Computed values

[r2SCAN] antipolar o-ZrO2 (Pbca) with 6.25% Ga cation substitution compensated by 1.56% vacancies on the O sublattice, clamped to the polar phase's (111) plane at +3% biaxial strain, in its own lowest orientation, one quasi-random Zr30Ga2O63 cell (remark: not checked against measurements): theoretical band gap (counting any defect levels) = 4.09 eV